First-principles data

one added water molecule (whole or as two hydroxyls) in amorphous In-Ga oxide (In:Ga = 1:2), at a site beside a void where it rests at charge 0 as two hydroxyls, with O bonded to Ga at 1.92 Å, Ga at 2.12 Å, In at 2.48 Å, and O bonded to Ga at 1.98 Å, Ga at 1.98 Å | HISS (remark: a learned potential made the glass; not checked against measurements, and a related check on crystals missed; one site in one model) | energy as two hydroxyls less that as the whole molecule -1.23 eV
one added water molecule (whole or as two hydroxyls) in amorphous InGaZnO4 of low density (4.75 g/cm³), at a site beside a void where it rests at charge 0 as two hydroxyls, with O bonded to Zn at 2.08 Å, Zn at 2.13 Å, Zn at 2.16 Å, and O bonded to Zn at 1.99 Å, In at 2.12 Å | DD-PBE0 (remark: a learned potential made the glass; not checked against measurements, and a related check on crystals missed; one site in one model) | energy as two hydroxyls less that as the whole molecule -1.12 eV
one added water molecule (whole or as two hydroxyls) in amorphous Ga-Zn oxide (Ga:Zn = 2:1), at a site beside a void where it rests at charge 0 as two hydroxyls, with O bonded to Ga at 1.88 Å, Ga at 1.95 Å, and O bonded to Ga at 1.83 Å | DFT-r2SCAN (remark: a learned potential made the glass; not checked against measurements, and a related check on crystals missed; one site in one model; includes a lasting rearrangement of the glass) | energy as two hydroxyls less that as the whole molecule -0.35 eV
one extra H2O molecule (intact or dissociated into two OH groups) in amorphous In-Ga-Zn-O (In:Ga:Zn = 1:2:1), at a site beside a void where it rests at charge 0 as two hydroxyls, with O bonded to Zn at 2.02 Å, Ga at 2.05 Å, Ga at 2.05 Å, and O bonded to Zn at 2.03 Å, In at 2.12 Å | DFT-r2SCAN (remark: a learned potential made the glass; not checked against measurements, and a related check on crystals missed; one site in one model) | energy as two hydroxyls less that as the whole molecule -0.41 eV
one added water molecule (whole or as two hydroxyls) in amorphous In-Ga oxide (In:Ga = 3:1), at a site beside a void where it rests at charge 0 as two hydroxyls, with O bonded to In at 2.17 Å, In at 2.21 Å, In at 2.23 Å, and O bonded to Ga at 1.86 Å, Ga at 2.17 Å | DFT-HSE06 (remark: a learned potential made the glass; not checked against measurements, and a related check on crystals missed; one site in one model) | energy as two hydroxyls less that as the whole molecule -0.17 eV
one added water molecule (whole or as two hydroxyls) in amorphous Ga-Zn oxide (Ga:Zn = 1:2), at a site beside a void where it rests at charge 0 as two hydroxyls, with O bonded to Ga at 1.90 Å, Zn at 2.02 Å, Zn at 2.43 Å, and O bonded to Zn at 1.96 Å, Zn at 1.97 Å | DFT-r2SCAN (remark: a learned potential made the glass; not checked against measurements, and a related check on crystals missed; one site in one model) | energy as two hydroxyls less that as the whole molecule -0.26 eV
one added water molecule (whole or as two hydroxyls) in amorphous In-Ga oxide (In:Ga = 1:1), at a site beside a void where it rests at charge 0 as two hydroxyls, with O bonded to In at 2.15 Å, Ga at 2.19 Å, In at 2.34 Å, and O bonded to In at 2.21 Å, In at 2.29 Å | DFT-HSE06 (remark: a learned potential made the glass; not checked against measurements, and a related check on crystals missed; one site in one model) | energy as two hydroxyls less that as the whole molecule -0.24 eV
one extra H2O molecule (intact or dissociated into two OH groups) in amorphous In-Ga-Zn-O (In:Ga:Zn = 3:2:1), at a site beside a void where it rests at charge 0 as two hydroxyls, with O bonded to Zn at 2.08 Å, In at 2.13 Å, In at 2.25 Å, and O bonded to In at 2.13 Å, In at 2.46 Å | HISS (remark: a learned potential made the glass; not checked against measurements, and a related check on crystals missed; one site in one model) | energy as two hydroxyls less that as the whole molecule 0.02 eV
one added water molecule (whole or as two hydroxyls) in amorphous In-Zn oxide (In:Zn = 1:2), mean over sites beside voids | HISS (remark: a learned potential made the glass; not checked against measurements, and a related check on crystals missed) | energy as two hydroxyls less that as the whole molecule -0.76 eV